Calculated properties

We ran r²SCAN with HSE06 band edges on a Br atom occupying an O lattice site in cubic Dy2O3 (in the growth that favours it most, with chemical potentials relative to the elements of -3.24 eV for Br and -6.32 eV for O) (remark: not converged with the cell's size; the guest's 4f shell is frozen; not checked against measurements) and found that its defect formation energy of the +1 charge state for EF at the valence band edge is -1.82 eV, its defect formation energy of the -1 charge state for EF at the valence band edge is 8.37 eV and its ΔHf (EF = E_VBM + Eg/2) is 0.91 eV.

When an O atom (neighbours Zn at 2.00 Å (which has 4 O), Zn at 2.00 Å (4 O), Zn at 2.09 Å (4 O), In at 2.16 Å (5 O); 3.21 Å from the defect) at an O vacancy (charge 0; the missing O was bonded to 2 In and 2 Zn; nearest metals In at 1.5 Å, In at 2.0 Å, Zn at 2.5 Å, Zn at 2.9 Å and Zn at 3.0 Å) in amorphous In-Zn oxide (In:Zn = 1:3) is calculated with r²SCAN with a full core hole (remark: such values missed their lab check; a learned potential made the glass; includes a lasting rearrangement of the glass), the O K-edge XANES onset shift (same atom, with defect minus without) is 0.34 eV and the centre-of-gravity shift of the O K-edge absorption spectrum with respect to the same atom in the defect-free cell is 0.01 eV.

When the polar Pca2₁ phase of ZrO2 with 6.25 cat.% La and compensating vacancies on 1.56% of O sites ((111) film at +2% biaxial strain, one quasi-random Zr30La2O63 cell, lowest unconstrained path found for polarization reversal in 32 formula units) is calculated with r²SCAN+rVV10 (remark: not checked against measurements), the barrier height for polarization switching is 32.4 meV per formula unit.

We ran r²SCAN+rVV10 on La(Hf) substitutional point defect at the 180° domain wall with (010) wall plane in FE orthorhombic Pca2_1 HfO2 (with the tetragonal pattern kept and the polar layers in register, at +1% biaxial strain across the polar axis, charge -1, defect at (0, 0, 0) of the non-polar parent's cell, one defect per 53 Å² of wall) and found that its shortest bond length of La at its most favorable position at the domain wall is 2.24 Å, its Bader charge of La at its most stable site at the domain wall is 2.15 e, its shortest La bond length in the preferred domain is 2.24 Å and its La Bader charge in the more stable domain is 2.14 e.

We ran HISS on Sn on Si's site next to Zn on Si's site in diamond cubic Si [Fd-3m] (net spin 0 μB at charge 0 and 1 μB at charge -1) (remark: this method missed its lab check) and found that its acceptor ionization energy (0/−1) is 0.56 eV and its charge-state transition level (0/−1) under the CBM is 0.86 eV.

We ran r²SCAN on r²SCAN+rVV10 geometries on a C atom (bonded to O and Co; one of 2 alike) of intact adsorbed CoCp(CO)2 on bare GaAs(110) (coverage 0.74 per nm²) (remark: less sure, as electrons probably drifted into a level that the hole pulls down) and found that its QTAIM charge of C in the presence of the core hole, including the hole's charge is 0.37 e and its screening electrons gained by the adsorbate with the core hole (Bader count, which overstates charge transfer) is 0.41.

When an Y atom occupying a Zr lattice site adjacent to the O vacancy in HfZrO4 [No. 7] (on the O site with 1 Hf + 2 Zr neighbours at a mean 2.11 Å, net spin 0 μB at charge +1 and 1 μB at charge 0) is calculated with DD-r²SCAN, the mass-weighted displacement ΔQ between charge states +1 and 0 is 3.07 amu^½ Å and the peak atomic displacement for the +1/0 charge-state pair is 0.24 Å.

When a suspended (110)-oriented film, 4.09 nm in thickness, of WSi2 [No. 139] (18 atomic layers, 300 K, current along [1-10]) is calculated with r²SCAN (remark: not checked against measurements), the ballistic conductance per unit width at E − EF = -0.2 eV is 10.6 G₀/nm, the ballistic conductance per unit width at E − EF = -0.1 eV is 8.94 G₀/nm, the ballistic conductance per unit width at E − EF = +0.1 eV is 12.5 G₀/nm and the ballistic conductance per unit width at E − EF = +0.2 eV is 12.4 G₀/nm.

When an Al atom occupying a La lattice site adjacent to the H interstitial in hexagonal La2O3 [No. 164] (charge 0, spin 1/2, about C1 symmetry, nucleus: Al with 4 O at 1.79 to 1.80 Å, part of the defect, 4.08 Å from the atom with the most spin) is calculated with HSE (remark: this charge is never the stable one; the cell is far too small for this state), the ²⁷Al quadrupolar coupling constant is 7.11 MHz, the quadrupole asymmetry parameter is 0.47, the site spin magnetisation (Voronoi-cell integration) is 0.003 electrons, the atomic s spin population ρs (PAW sphere) is 0.001 electrons and the d contribution to the site's PAW-sphere spin magnetisation is 0.001 electrons.

We ran r²SCAN+rVV10 on an orthorhombic (Pca2_1) ZrO2(001) ferroelectric capacitor with Mo(110) electrodes at zero bias (8 cation planes thick, bcc Mo strained to fit the film, abrupt single-domain model, polarization counted from cubic fluorite, with 1 O removed for each outermost cation at its top interface, polarized away from the top interface) (remark: not checked against measurements) and found that its out-of-plane polarization at the film center normalized to the bulk value is 102 %.

We ran r²SCAN ΔSCF on r²SCAN+rVV10 geometries on a C atom (in C4H9O; bonded to 3 H and C; one of 3 alike) of the adsorbed product of the step OH* + tBuOH → OtBu* + H2O on hydroxylated wurtzite ZnO(0001), with 5.6 bridging OH per nm² (coverage 0.92 per nm²) (remark: the slab has an unscreened polarization field; the slab's own field lowers the top's lines by roughly 0.2 eV against the substrate's; the product may have lower forms) and found that its binding energy Eb of the carbon 1s level with respect to the vacuum level of the surface without adsorbates (calibrated to one measured line) is 288.43 eV.

We ran ωB97M-V/SMD//B3LYP-D4 on the second intermediate in the aqueous cleavage of the B-O bond of BF2-OSi(OH)3 (a cluster model of borosilicate glass) by HF with H3PO4 (3 further explicit waters, etchant at 1 mol/L, its parts already together, associative path; at this point: adduct) and found that its B–O(leaving group) Wiberg bond index is 0.63, its intrinsic atomic orbital (IAO) charge on the B center is 1.09 e and its IAO atomic charge on the departing O atom is -0.78 e.

When an O dangling bond (backed by one Si) with added F near the interface of SiO2 on Si0.75Ge0.25(001) strained to Si (5.4 Å into the amorphous SiO2 from interface 1) is calculated with HSE (remark: one site in one model; the passivant doesn't stay bonded at the defect; the defect moves or rebonds away from this site; this method missed its lab check), the isotropic HFCC (17O) of the atom with the largest spin population, charge state -1 is -42.4 MHz.

We ran HSE06 on r²SCAN geometries on an O atom (bonded to 2 In and 1 Zn; 2.52 Å from the defect) at an O vacancy holding one H (charge -1; as H on metal; the missing O was bonded to 3 In and 1 Ga; nearest metals Ga at 1.8 Å, In at 2.2 Å, In at 2.4 Å, In at 2.5 Å and Ga at 3.4 Å) in amorphous In-Ga-Zn-O (In:Ga:Zn = 2:1:2) (remark: such values missed their lab check; a learned potential made the glass; it may ionize in a larger cell; metals trap two of the electrons, and in HSE06 such forms are almost never as stable as charge +1) and found that its C_Q(¹⁷O) is 4.66 MHz.

We ran RPBE//rev-vdW-DF2 on atomic I adsorbed on Co/Si-terminated CoSi(100) precovered with 1.3 iPr-amd per nm² (1.56 nm² cell, iPr-amd: N,N'-diisopropylacetamidinate) (remark: the same calculation in rev-vdW-DF2 missed its lab check on clean surfaces) and found that its adsorption energy E_ads (negative = bound) is -1.92 eV.

We ran HSE06 on r²SCAN+rVV10 geometries on tetragonal (P42/nmc) Hf0.5Zr0.5O2 with Al on 3.12% of the cation sites and P on 3.12% of the cation sites (stress-free, one quasi-random Hf15Zr15AlPO64 cell) (remark: the same calculation in r2SCAN+rVV10 missed its lab check; the tetragonal cell is distorted, and is tetragonal only on average) and found that its ΔE vs. Pca2_1 is -24.7 meV per formula unit.

We ran HSE on the H interstitial at Si3N4/polar Al0.25Ga0.75N interfaces (0.1 Å into the amorphous Si3N4 from interface 2, the N face, (000-1), of Al0.25Ga0.75N against Si3N4, bonded to 1 N at charge +1, bonded to 1 Si at charge -1) (remark: one site in one model) and found that its total spin magnetisation in charge state -1 is 0.00 μB, its d_min of the H atom (bond to Si, q = -1) is 1.466 Å and its IAO charge of the H atom, charge state -1 is -0.15 e.

We ran r²SCAN on the polar Pca2₁ phase of HfO2 with 12.5 cat.% Ho and compensating vacancies on 3.12% of O sites (stress-free, one quasi-random Hf28Ho4O62 cell, single domain, axis 1 the long one and 3 along the polarization as counted from fluorite) (remark: not checked against measurements) and found that its second-order elastic constant C44 is 79 GPa, its second-order elastic constant C55 is 62 GPa and its second-order elastic constant C66 is 104 GPa.

We ran PBEsol on HSE06 geometries on a Be atom occupying a Ga lattice site adjacent to a Ca atom occupying a Ga lattice site in wurtzite GaN [No. 186] (charge -1, spin 1/2, about C1 symmetry, nucleus: Ga with 4 N at 1.92 to 1.96 Å, 1.96 Å from the atom with the most spin) (remark: the isotropic part lacks core polarization) and found that its isotropic hf interaction constant a of ⁶⁹Ga is -73.7 MHz and its ⁶⁹Ga anisotropic hyperfine parameter b (A∥ = a + 2b) is -1.64 MHz.

When aqueous HO2⁻ oxidation of Si–H in SiH2(NH2)-H, a hydrogen-rich nitride or polysilazane cluster model (3 further explicit waters, etchant at 1 mol/L, multistep oxidation) is calculated with LC-ωPBE-D3(BJ)/SMD//B3LYP-D4 (remark: this method missed its lab check; the change with temperature is unreliable; probably overstates the barrier, as another protonated group would leave first), the log10 of the pseudo-first-order Eyring rate constant per bond in s⁻¹ at 80 °C and 1 mol/L etchant is -1.7.

When HfH2I2 + H2 → HfH3I + HI (gas-phase protonolysis) is calculated with collision-limit rate theory on ωB97M-V//ωB97X-D3(BJ) (remark: this method missed its lab check on rates; no saddle was found, and the real rate may be far lower), the log10 P_rxn per collision (upper limit, 100 °C, high-P limit) is -25.3, the log10 P_rxn per collision (upper limit, 200 °C, high-P limit) is -19.8, the log10 P_rxn per collision (upper limit, 300 °C, high-P limit) is -16.3 and the log10 P_rxn per collision (upper limit, 400 °C, high-P limit) is -13.8.

We ran r²SCAN+rVV10//rev-vdW-DF2 on the reaction Al(CH3)3* → Al(CH3)2* + CH3* on Rh(111) precovered with 1.3 acac per nm² (1.57 nm² cell, acac: acetylacetonate) (remark: the same calculation in rev-vdW-DF2 missed its lab check on clean surfaces' barriers; the slab's lower magnetic state isn't used; the clean surface's cell may differ in width; the top lies below the separated reactants or products) and found that its transition-state energy relative to that on the clean surface, both referenced to the gas phase is 0.06 eV.

When Mo-site P in amorphous MoN (mean over sites) is calculated with r²SCAN (remark: not checked against measurements; a learned potential made the glass; some hops don't start from their lowest state; some hops end in hardly any well; sites were chosen for an easy hop of the host's atom), the migration barrier into a neighboring Mo vacancy is 1.14 eV.

When Ta on W's site at the 1/2⟨111⟩ 71° mixed dislocation in W [Im-3m] (Burgers vector 1/2⟨111⟩, line along ⟨111⟩, glide plane (110), one defect per 8.2 Å of line) is calculated with r²SCAN on PBEsol geometries (remark: this method missed its lab check), the binding energy to the dislocation (positive = attractive) is 0.27 eV.

When vacancy-assisted La migration in Pd2Si [No. 189] (on Pd's site, paired with a vacancy of Pd) is calculated with r²SCAN (remark: this method missed its lab check; the whole cell distorts, so it may depend on the cell's size), the Ea for diffusion at constant cv is 0.77 eV.

When the aqueous cleavage of the Si-N bond of Si(NHSiH3)2(OH)-NHSiH3 (a cluster model of silicon nitride) by F⁻ with NH4⁺ (3 further explicit waters, etchant at 1 mol/L, its parts already together, associative path) is calculated with ωB97M-V/SMD//B3LYP-D4 (remark: this method missed its lab check; the change with temperature is unreliable; ωB97M-V's Si-N barriers are far below those from measured etch rates), the Δ‡G at 80 °C (greatest increase from the reactants or any preceding local minimum) is 56.2 kJ mol⁻¹ and the log10 of the pseudo-first-order Eyring rate constant per bond in s⁻¹ at 80 °C and 1 mol/L preassociated etchant is 4.6.

When an extra He atom in amorphous Ti35Si22N43 (in one cell, at the highest saddle of the easiest endless path, with nearby atoms Ti 1.93, Ti 2.21, N 2.25 Å away, without zero-point energy) is calculated with PBEsol on rescaled r²SCAN geometries (remark: not checked against measurements; for H in metallic glasses such barriers are mostly above the measured ones; a learned potential made the glass), the activation energy of permeability per atom relative to He gas is 2.56 eV.

When Pb on Ge's site at the Lomer edge dislocation in Ge [Fd-3m] (Burgers vector 1/2⟨110⟩, line along ⟨110⟩, glide plane (001), core structure: 5/7 ring, one defect per 16.1 Å of line) is calculated with HSE06 on r²SCAN geometries (remark: the same calculation in r2SCAN missed its lab check in Si; an electronic state is unsure; the crystal between the cell's cores is strongly sheared), the defect–dislocation interaction energy at defect charge q = 0, with attraction counted as positive is 0.96 eV.

We ran RPBE//rev-vdW-DF2 on H2* → 2 H* on Al-terminated RuAl(100) with 5.6 I atoms per nm² preadsorbed (1.07 nm² cell) and found that its reverse activation barrier from the separately adsorbed products is 1.22 eV, its apparent activation barrier, referenced to the gas-phase reactant is 1.13 eV and its transition-state energy relative to that on the clean surface, both referenced to the gas phase is 0.15 eV.

When the reaction MoCp(CO)2(NO)(g) + 29/10 CH3OH(g) → Mo(s) + 4/5 CpH(g) + 59/10 HCHO(g) + 1/2 N2(g) is calculated with RPBE//rev-vdW-DF2 (remark: this method missed its lab check, putting depositions too far uphill), the electronic contribution to the reaction energy is 3.76 eV, the ΔrG at 200 °C, pi = 1 bar for every gas is 0.92 eV, the ΔrG at 300 °C, pi = 1 bar for every gas is 0.44 eV and the ΔrG at 400 °C, pi = 1 bar for every gas is -0.04 eV.

When the transition state of the gas-phase abstraction Sc(MeCp)3 + OH → Sc(cyclo[C(CH2)CHCHCHCH])(MeCp)2 + H2O (doublet path) is calculated with ωB97X-D3(BJ), the breaking C–H bond length is 1.42 Å, the C–H Mayer BO (bond being broken) is 0.52, the r(O–H) for the bond being formed is 1.23 Å and the Mayer bond order between the bond-forming O and H atoms is 0.41.

We ran r²SCAN on r²SCAN+rVV10 geometries on a surface O atom (bonded to H and 3 Y; 0.6 Å below the adsorbate-free surface's top heavy atom) beside reacted EtSH (split into C2H5S (on Y) and H (on O)) on hydroxylated bixbyite Y2O3(111) surface with 3.1 bridging OH groups per nm² (coverage 0.52 per nm²) (remark: other products may be lower) and found that its atoms-in-molecules (AIM) charge on O in the ground state is -1.42 e and its QTAIM charge of O in the presence of the core hole, including the hole's charge is -0.93 e.